Task: estimate the PBEsol result for Pd5S2(001) surface (space group C2/c, #15) (13.4 Å film).
Answer: E_surf 0.96 J/m2

Task: estimate the PBEsol result for Mn2B(101) surface (space group I4/mcm, #140) (4.7 Å film) (remark: doubtful).
Answer: E_surf 3.54 J/m2

Task: estimate the PBEsol result for the (110) surface of Mg4AgGa5 (space group P4/mmm) (8.5 Å film).
Answer: E_surf 0.79 J/m2

Q: What does r2SCAN give for Ba2PdSn6(10-10) surface (space group P-3m1, #164) (5.9 Å film)?
A: The E_surf is 0.39 J/m2.

Q: What does LDA give for the (11-20) surface of Mg3N2 (space group R-3c) (10.8 Å film) (remark: doubtful: it includes the strain energy of another functional's geometry)?
A: The E_surf is 1.92 J/m2.

Q: What does r2SCAN give for the (100) surface of La3Co2Si2N3 (space group I4/mmm) (3.8 Å film)?
A: The E_surf is 1.44 J/m2.

Q: What does optB88-vdW give for Mg2Si3O8(110) surface (space group C2/m, #12) (4.7 Å film) (remark: doubtful: it includes the strain energy of another functional's geometry)?
A: The E_surf is 1.22 J/m2.

Task: estimate the LDA result for Ti2Nb(001) surface (space group I4/mmm, #139) (17.5 Å film) (remark: doubtful: it includes the strain energy of another functional's geometry).
Answer: E_surf 1.90 J/m2

Q: What does HSE06 give for IrCo3Ni2(11-20) surface (space group P3m1, #156) (6.4 Å film) (remark: doubtful: it includes the strain energy of another functional's geometry)?
A: The E_surf is 1.90 J/m2.

Q: What does mBEEF give for CaMnSb2(100) surface (space group P4/nmm, #129) (6.4 Å film) (remark: not the ground state; doubtful: it includes the strain energy of another functional's geometry)?
A: The E_surf is 0.89 J/m2.

Task: estimate the PBEsol result for Np2Se5(001) surface (space group P42/nmc, #137) (15.5 Å film).
Answer: E_surf 0.50 J/m2

Task: estimate the mBEEF result for LaPt3Sb(100) surface (space group I4mm, #107) (12.5 Å film) (remark: doubtful: it includes the strain energy of another functional's geometry).
Answer: E_surf 0.98 J/m2